DFT results

HSE06 hybrid DFT gives the (110) surface of Sr3CaZn2 (P4mm) (5.4 Å film) (remark: doubtful: it includes the strain energy of another functional's geometry) a surface energy per unit area of 0.45 J m-2.
HSE06 hybrid DFT gives the (110) surface of LaZnAl (C2/m) (7.9 Å film) (remark: doubtful: it includes the strain energy of another functional's geometry) a surface energy per unit area of 1.43 J m-2.
HISS predicts that the (010) surface of Y2LuScO6 (P21/c) (10.9 Å film) (remark: doubtful: it includes the strain energy of another functional's geometry) has a surface energy per unit area of 1.52 J m-2.
PET-OMAD-S (machine-learned potential) predicts that the (010) Sr2Bi2O2Se3 surface (C2/m) (4.1 Å thin film) has a surface energy per unit area of 0.44 J m-2.
r2SCAN meta-GGA predicts that the (001) RuGa2 surface (Fddd) (10.8 Å thin film) has a surface energy per unit area of 1.81 J m-2.
PET-OMat-S (machine-learned potential) predicts that the (101) surface of PdZnIn4 (P4/mmm) (14.8 Å film) has a surface energy per unit area of 0.47 J m-2.
MEAM (force field) predicts that the (10-10) Fe7Co2 surface (P-3m1) (10.3 Å thin film) has a surface energy per unit area of 2.51 J m-2.
DFT (PBEsol) gives the (100) ordered Rb0.5Li0.5Br surface (Immm) (6.4 Å thin film) a surface energy per unit area of 0.26 J m-2.
PET-OMat-S (machine-learned potential) predicts that the (100) SrZn2Sn2 surface (P2_1/m) (4.7 Å thin film) has a surface energy per unit area of 0.49 J m-2.
DFT (PBEsol) predicts that the (010) IrRhAl4 surface (C2/m) (3.6 Å thin film) has a surface energy per unit area of 1.94 J m-2.
r2SCAN meta-GGA predicts that the (001) Ba8Ca surface (I4/mmm) (9.4 Å thin film) has a surface energy per unit area of 0.33 J m-2.
HSE06 hybrid DFT predicts that the (10-10) BaMgAu2 surface (R-3m) (8.1 Å thin film) (remark: doubtful: it includes the strain energy of another functional's geometry) has a surface energy per unit area of 0.74 J m-2.
r2SCAN meta-GGA predicts that the (10-10) NiNbP2 surface (P6_3/mmc) (11.6 Å thin film) has a surface energy per unit area of 1.89 J m-2.
r²SCAN+SOC gives the (11-20) V4W surface (R-3m) (8.5 Å thin film) a surface energy per unit area of 2.81 J m-2.
HSE06 hybrid DFT predicts that the (100) Sr3Al2Sn2 surface (Immm) (8.9 Å thin film) (remark: doubtful: it includes the strain energy of another functional's geometry) has a surface energy per unit area of 0.87 J m-2.
HSE06 hybrid DFT predicts that the (100) BaNi2Ga2 surface (I4/mmm) (6.2 Å thin film) (remark: doubtful: it includes the strain energy of another functional's geometry) has a surface energy per unit area of 0.85 J m-2.
PET-MAD-S 1.6 (machine-learned potential) gives the (0001) Ag4CuS2 surface (R-3m) (14.2 Å thin film) a surface energy per unit area of 0.16 J m-2.
BEEF-vdW predicts that the (11-20) La2PTe surface (R3m) (17.0 Å thin film) (remark: doubtful: it includes the strain energy of another functional's geometry) has a surface energy per unit area of 0.93 J m-2.
HSE06 hybrid DFT predicts that the (110) surface of Li2O (Fm-3m) (14.6 Å film) has a surface energy per unit area of 1.01 J m-2.
DFT (PBEsol) gives the (010) Fe11Si surface (Cmmm) (5.9 Å thin film) a surface energy per unit area of 3.07 J m-2.
r2SCAN meta-GGA predicts that the (100) ordered GaAs0.4Sb0.6 surface (I-4m2) (8.4 Å thin film) has a surface energy per unit area of 0.58 J m-2.
r2SCAN meta-GGA predicts that the (001) surface of Y3Pt (Pnma) (12.9 Å film) has a surface energy per unit area of 1.22 J m-2.
GAM gives the (0001) Au6Zn8Ga surface (R-3) (10.7 Å thin film) (remark: doubtful: it includes the strain energy of another functional's geometry) a surface energy per unit area of 0.65 J m-2.
PET-MAD-S 1.6 (machine-learned potential) gives the (100) dizirconium silicide surface (I4/mmm) (7.7 Å thin film) a surface energy per unit area of 1.86 J m-2.
r2SCAN meta-GGA gives the (001) SrHN surface (Cmcm) (10.8 Å thin film) a surface energy per unit area of 0.37 J m-2.
HSE06 hybrid DFT predicts that the (100) InCrO3 surface (Pnma) (10.7 Å thin film) (remark: not the ground state) has a surface energy per unit area of 1.58 J m-2.
DFT (PBEsol) predicts that the (100) Zr2TaGe2 surface (P4/mbm) (10.4 Å thin film) has a surface energy per unit area of 2.55 J m-2.
DFT (PBEsol) gives the (10-10) surface of V3Mo3Sb2 (R32) (6.1 Å film) a surface energy per unit area of 2.33 J m-2.
PET-OMat-S (machine-learned potential) predicts that the (100) surface of Fe2Pd8Al (C2/m) (13.2 Å film) has a surface energy per unit area of 1.66 J m-2.
r²SCAN+D3(BJ) predicts that the (100) V5Pd surface (C2/m) (8.9 Å thin film) (remark: doubtful: it includes the strain energy of another functional's geometry) has a surface energy per unit area of 3.69 J m-2.
r²SCAN+rVV10+SOC predicts that the (111) cubic cesium hafnium bromide surface (12.4 Å thin film) has a surface energy per unit area of 0.15 J m-2.
HSE12 predicts that the (010) surface of CaAgSb (Pnma) (4.6 Å film) (remark: doubtful: it includes the strain energy of another functional's geometry) has a surface energy per unit area of 0.74 J m-2.